First-principles data

| formula | space group | system | theory | remark | result |
|---|---|---|---|---|---|
| La/Sc co-doped BaTiO3 perovskite (2 La replacing Ba and 2 Sc replacing Ti per 8 f.u.) | - | SG Cm, 1 SQS, stress = 0, pseudocubic a ≤ b ≤ c | LDA | not checked against measurements | lattice constant a 3.953 Å; lattice constant b 3.965 Å; lattice constant c 3.965 Å; volume per formula unit 62.13 Å³; mean bond angle at the anions that join octahedra 172.4 degrees; largest deviation of a cell angle from 90° 0.3 degrees |
| clean (010) face of orthorhombic NiSi (Pnma, shortest axis b) | - | N atom (bonded to 2 C and Hf, and to Si of the surface; one of 2 alike) of intact adsorbed Hf(NMe2)4, at a coverage of 0.44/nm² | RPBE ΔSCF on r²SCAN+rVV10 geometries | not checked against measurements; the thin slab distorts; the surface is metastable, as it has a lower form; partly dissociated, with a bond stretched by over 18% | core-level N 1s binding-energy shift (relative to N bonded to 2 C and Hf in gaseous Hf(NMe2)4, after adding the adsorbate-free surface's work function) 0.69 eV |
| amorphous In2O3 (a-In2O3) | - | O atom (bonded to 4 In; 3.79 Å from the defect) at two interstitial H from a split H2 (charge 0; as one H on metal and a hydroxyl; the metals nearest to either H are In at 1.7 Å, In at 2.7 Å, In at 2.8 Å, In at 2.9 Å and In at 3.2 Å) | LAK on r²SCAN geometries | such values missed their lab check; a learned potential made the glass; includes a lasting rearrangement of the glass; the sign means little, as η is near 1 | quadrupole coupling C_Q of ¹⁷O -2.28 MHz |
| wurtzite aluminum nitride | - | (Hf_Al + Zn_Al) complex, charge -1, spin 1/2, about Cs symmetry, nucleus: Al with 4 N at 1.87 to 1.90 Å, 5.28 Å from the atom with the most spin | DD-PBE0 on HSE06 geometries | - | quadrupole coupling eQVzz/h of ²⁷Al 2.01 MHz; net spin on the atom (in its Voronoi cell) 0.008 electrons |
| amorphous mixed oxide of indium, gallium and zinc in the atomic proportions 1:3:2 | - | O atom (bonded to 3 Ga; to 1 In and 2 Ga without the defect; 2.54 Å from the defect) at interstitial H (charge -1; as H on metal; nearest metals Ga at 1.8 Å, In at 1.9 Å, Ga at 3.1 Å, Ga at 3.3 Å and Ga at 3.3 Å) | r2SCAN | not checked against measurements; a learned potential made the glass; usually not the lowest form at this charge; includes a lasting rearrangement of the glass; without the cell's charged background, about 0.2 eV higher per unit of positive charge; with the core hole its sign may differ | initial-state O 1s binding-energy shift (relative to its element's mean in the defect-free film) -0.13 eV; initial-state O 1s binding-energy shift (relative to the same atom without the defect) -0.17 eV |
| alpha-alumina | - | point defect Mn_Al, charge -1, spin 5/2, about C3 symmetry, nucleus: O with 3 Al at 1.81 to 1.93 Å and 1 Mn at 2.21 Å, 2.21 Å from the atom with the most spin, mean of 3 alike | r²SCAN on HSE06 geometries | in a test radical the isotropic part was over 25% off the all-electron value | isotropic ¹⁷O hyperfine coupling a -9.87 MHz; axial ¹⁷O hyperfine coupling b (A∥ = a + 2b) -1.78 MHz |
| Si(100)-(2×1), with one H on each dimer atom | - | band of the C-C stretch of CH3 bonded to C (mixed with the C-C stretch of CH bonded to two C; the higher in wavenumber of 2 such; 2 modes per cell) at the reacting site after the step Si-H* + Ir(acac)3 → Si-Ir(acac)2* + Hacac, 1.2 nm² cell | PBEsol | not checked against measurements; the product may have lower forms | infrared intensity (per cell, field normal to the surface) 1.7 km/mol |
| gas-phase formation of AlH2F and BH2F from AlHF2 and BH3 via ligand exchange | - | - | ωB97X-D3(BJ) | - | reaction entropy at 298 K and 1 bar 10.7 J/(mol K); zero-point contribution to the reaction enthalpy -0.2 kJ/mol |
| CuCl adsorbed on Al/Cu-terminated η2-CuAl(001) (axes b < c < a) | - | - | optB88-vdW//rev-vdW-DF2 | the same calculation in rev-vdW-DF2 missed its lab check on binding energies | harmonic free energy of adsorption at 10 Pa (200 °C) -2.36 eV; harmonic free energy of adsorption at 10 Pa (300 °C) -2.12 eV; harmonic free energy of adsorption at 10 Pa (400 °C) -1.88 eV |
| amorphous gallium-zinc oxide (2:1 Ga:Zn) | - | Zn atom (bonded to 4 O; 3.29 Å from the defect) at interstitial H (charge -1; as a hydroxyl; nearest metals Zn at 2.2 Å, Zn at 2.5 Å, Ga at 2.5 Å, Ga at 2.7 Å and Ga at 2.7 Å) | r2SCAN | not checked against measurements; a learned potential made the glass; the structure isn't a minimum in HSE06; metals trap two of the electrons; includes a lasting rearrangement of the glass; without the cell's charged background, about 0.2 eV higher per unit of positive charge; with the core hole its sign may differ | initial-state Zn 1s binding-energy shift (relative to its element's mean in the defect-free film) 0.37 eV; initial-state Zn 1s binding-energy shift (relative to the same atom without the defect) -0.01 eV |
| gaseous SePh2 | - | name: diphenylselenium | binary-encounter-Bethe (BEB) theory on Hartree-Fock orbitals with an ωB97M-V threshold | not checked against measurements | total electron-impact ionization cross section at 50 eV 27.5 Å²; total electron-impact ionization cross section at 70 eV 28.9 Å²; total electron-impact ionization cross section at 100 eV 27.8 Å²; total electron-impact ionization cross section at 200 eV 21.8 Å²; total electron-impact ionization cross section at 500 eV 12.7 Å²; total electron-impact ionization cross section at 1000 eV 7.64 Å² |
| bare wurtzite ZnO(10-10) surface | - | surface O atom (bonded to H and 3 Zn; level with the adsorbate-free surface's top heavy atom) beside the adsorbed product of the step N2H4 → NHNH2* + H* (N2H4 dissociates at a bond to H), at a coverage of 0.75/nm² | HSE06 ΔSCF on r²SCAN+rVV10 geometries | the product may have lower forms | core-level O 1s binding energy (from the vacuum level of the adsorbate-free surface, calibrated to one measured line) 537.22 eV; core-level O 1s binding-energy shift (relative to the substrate's own line) 1.85 eV |
| magnesium oxide (MgO) | Fm-3m | point defect Au_Mg, spin-polarized, total moment 1 μB at charge state 0 and 0 μB at charge state -1 | HISS | such values missed their lab check | emission width at 0 K (electron capture at charge 0) 0.76 eV; emission width at 0 K (hole capture at charge -1) 0.70 eV |
| amorphous In-Ga-Zn oxide (In:Ga:Zn = 4:1:1) | - | H atom (neighbours Zn at 1.59 Å (which has 3 O), In at 1.86 Å (4 O); nearest O at 2.27 and 2.51 Å) at an O vacancy with one H 2.9 Å away (charge 0; as H on metal; the missing O was bonded to 3 In and 1 Zn; the metals nearest to the vacant site are In at 2.1 Å, In at 2.2 Å, Zn at 2.3 Å, In at 2.3 Å and In at 3.6 Å) | HSE06 on r²SCAN geometries | a learned potential made the glass; it may ionize in a larger cell; this form is never the stable one in HSE06 | net s spin on the atom (in its PAW sphere) 0.006 electrons |
| missing aluminum atom near the interface of Al0.5Ga0.5N coherently grown on GaN(0001) | - | 4.1 Å into Al0.5Ga0.5N from interface 1, Ga-face (0001) GaN against Al0.5Ga0.5N, site bonded to 4 N | TASK | one site in one model; one charge is only metastable; the defect moves or rebonds away from this site; a broken-symmetry spin state; the same calculation in HSE06 missed its lab check | transition level above valence band of GaN (+2/+1) -0.18 eV |
| hafnium oxide (HfO2) | Pca21 | point defect Ta_Hf, charge -1, spin 1, about C1 symmetry, nucleus: O with 3 Hf at 2.11 to 2.22 Å and 1 Ta at 2.19 Å, 2.19 Å from the atom with the most spin | r²SCAN on HSE06 geometries | the electron may be partly the host's own; in a test radical the isotropic part was over 25% off the all-electron value | isotropic ¹⁷O hyperfine coupling a -2.78 MHz; axial ¹⁷O hyperfine coupling b (A∥ = a + 2b) 1.85 MHz |